Calculated properties

Within r2SCAN+rVV10, the band of the symmetric Si-C stretch of CH3 bonded to Si (mixed with the symmetric Si-O stretch of O bonded to two Si; one mode per cell) at the reacting site after the step O-H* + SiMe3(NMe2) → O-SiMe3* + HNMe2 on α-quartz SiO2(10-10) surface with 7.6 vicinal silanols/nm² (slab model with a cell area of 1.3 nm²) (remark: not checked against measurements; the product may have lower forms; less sure, as it couples to atoms that were held) is found to have an infrared intensity (per cell, field normal to the surface) of 3.6 km/mol.